Calculated properties

According to r²SCAN, Sc₃Zr₃RuTe₂ in P6̄2m has a quadrupole coupling size (Zr) of 21.2 MHz, a highest NQR line (Zr) of 5.76 MHz, a field gradient Vzz (Ru) of 5.19 ×10²¹ V/m², a field gradient's asymmetry (Ru) of 0.00, a quadrupole coupling size (Ru) of 57.8 MHz and a highest NQR line (Ru) of 17.3 MHz.

According to r²SCAN+U, BaFeSn₂F₈ in P1̄ has a sizes of spin moments (with spin-orbit coupling, Fe) of 3.41 μB and a net spin moment (with spin-orbit coupling) of 4.00 μB per formula unit.

According to r²SCAN, Ni₃S in C2/m has a bulk modulus of 152 GPa.

At the r²SCAN+rVV10 level, SiAsTe₃ in R3̄ shows a distance to the next valence band of 0.67 eV.

At the r²SCAN level, KSmHP3O10 in P-1 (remark: 4f levels left out) shows an energy above hull of 0.0 meV/atom and a density of 3.48 g/cm³.

At the r²SCAN+rVV10 level, Na₂CuHgBr₆ in P1 shows a sizes of spin moments (with spin-orbit coupling, Cu) of 0.48 μB.

According to r²SCAN, Cu(O2)F in Pmn21 has a hole mass (along b) of 2.0 m_e, a hole mass (along a) of 2.2 m_e and a hole mass (along c) of 8.6 m_e.

According to r²SCAN, Cr₂AlB₂ MAB phase has an electrons per atom (filled shells, Cr 3d) of 5.3, a band centre from the Fermi level (filled shells, Cr 3d) of -2.45 eV, an electrons per atom (filled shells, Al 3p) of 2.0, a band centre from the Fermi level (filled shells, Al 3p) of -4.40 eV, an electrons per atom (filled shells, B 2p) of 2.5 and a band centre from the Fermi level (filled shells, B 2p) of -5.43 eV.

According to r²SCAN, Fe3Co in I4/mmm has a wavelength (dip in reflectance) of 410 nm and a reflectance (dip in reflectance) of 50 %.

At the r²SCAN level, Y3Co2Si7 in Amm2 shows a calculated band gap of 0.00 eV.

According to r²SCAN+rVV10, Sr₂IrSbN in P4/mmm has a states at the Fermi level per eV per atom of its element (Sr 4d) of 0.14, a states at the Fermi level per eV per atom of its element (Ir 5d) of 0.59, a states at the Fermi level per eV per atom of its element (Sb 5s) of 0.030, a states at the Fermi level per eV per atom of its element (Sb 5p) of 0.82 and a states at the Fermi level per eV per atom of its element (N 2p) of 0.25.

According to r²SCAN+rVV10, Ca3PtBi2 in Pnma has a mean Bader basin volume (Ca) of 15.5 Å³, a mean Bader basin volume (Pt) of 31.5 Å³ and a mean Bader basin volume (Bi) of 46.8 Å³.

At the r²SCAN level, Ca₂AgGa₇ in P4mm shows a mean Bader charge (Ca) of 1.41 e, a mean Bader charge (Ag) of -0.79 e and a mean Bader charge (Ga) of -0.29 e.

According to r²SCAN, Nb4GaGe in P4/mcc has a resistivity times mean free path along worst axis of 22.4 ×10⁻¹⁶ Ω m².

According to r²SCAN+U, MnMoF₆ in P1̄ has a gap slope with pressure of -71.8 meV/GPa, a calculated gap slope with log volume of 0.92 eV, a calculated least direct gap slope with log volume of 0.87 eV, a log moment slope with log volume of 0.01 and a hydrostatic bulk modulus of 12.8 GPa.

According to r²SCAN, HoFe₂Si₂ in I4/mmm has a site moments without 4f moments (Fe) of 2.58 μB and a site moments without 4f moments (Si) of -0.06 μB.

According to r²SCAN+rVV10, Pa₂InSb₃ in P4̄m2 has a volume of 26.8 Å³ per atom.

According to r²SCAN shifted to the HSE06 gap, K₅La₄Si₄O₁₆F in I4̄ has a refractive index at 589 nm (across c) of 1.74 and a refractive index at 589 nm (along c) of 1.73.

According to r²SCAN, MoRhPt₃ in Cm has a states at the Fermi level of 0.74 per eV per atom.

According to r²SCAN, CaGa4 in I4/mmm has an electrons per atom (filled shells, Ga 4s) of 1.1, a band centre from the Fermi level (filled shells, Ga 4s) of -6.87 eV, an electrons per atom (filled shells, Ga 4p) of 2.3 and a band centre from the Fermi level (filled shells, Ga 4p) of -3.77 eV.

At the r²SCAN shifted to the HSE06 gap level, calciborite (CaB2O4) in Pccn shows an onset of direct absorption at 1 per μm of 8.20 eV, a calculated onset above band gap of 0.29 eV, an onset of direct absorption at 10 per μm of 8.94 eV, a direct absorption at 589 nm of 0.00 per μm and an efficiency of an ideal solar cell 0.5 μm thick by direct absorption of 0.0 %.

According to r²SCAN, Y₄SiAsS₂ in P2/m has a plasma frequency of 3.88 eV, a rms Fermi velocity of 7.85 ×10⁵ m/s, a resistivity times mean free path of 25.7 ×10⁻¹⁶ Ω m², a lowest plasma frequency of 3.85 eV, a highest plasma frequency of 3.91 eV and a resistivity times mean free path along best axis of 25.0 ×10⁻¹⁶ Ω m².

According to r²SCAN+rVV10, AuGaI₄ in I4̄ has a formation energy of -0.34 eV per atom.

At the r²SCAN level, Ni7ZnP2 in I4/mmm shows a volume of 11.4 Å³ per atom.